PET-OMat-S (machine-learned potential) run on Zn₂Nb (I4/mmm) (remark: without LO-TO splitting) finished: highest Γ-point phonon frequency = 194 cm-1